Ti_Si at the (211) twin boundary in C11b WSi2, site of lowest segregation energy, one solute atom per 0.85 nm² / r2SCAN meta-GGA / shortest Ti-Si distance from the solute: 2.60 Å / shortest Ti-W distance from the solute: 2.69 Å / Bader charge of the Ti solute: 1.33 e / Hirshfeld magnetic moment of the Ti solute: 0.00 μB / Voronoi volume of the Ti solute: 15.5 Å³